* NbS$_2$ in P$\bar{6}$m2, no. 187, As-on-S substitution (site 3 of 4), substitution level 1/24: rVV10 density of states within about 0.4 eV of the Fermi energy 0.741 states/eV per atom
* Pt3Al in P4/mbm, Au substituting for Al, 1 in 8: SevenNet-l3i5 (machine-learned potential) substitution energy E$_{sub}$ 3.29 eV
* RhPSe in P213: HSE12 computed band gap 2.11 eV
* NbTi(110) slab in I4/mmm, no. 139, 14.7 Å thin film: DFT-PBEsol density of states within about 0.2 eV of the Fermi energy 1.563 states/eV per atom
* NaIrPb2O6 in R3, neutral Na vacancy, 40-atom cell: r2SCAN+SOC density of states within about 0.4 eV of the Fermi energy 0.372 states/eV per atom
* InSbSe$_3$ in P3m1, no. 156, freestanding sheet, 1-layer: N12-SX computed band gap 1.23 eV; vs measured: bulk InSbSe3 (α, orthorhombic): band gap = 1.1 eV
* La2ZnTiO6 in P21/c, (010) surface, 11.2 Å film: HSE12s EA 1.94 eV
* RhLa$_2$Si$_3$ in P6/mmm, no. 191, Ge-on-Si substitution, substitution level 1/12: DFT-PBEsol density of states within about 0.4 eV of the Fermi energy 0.463 states/eV per atom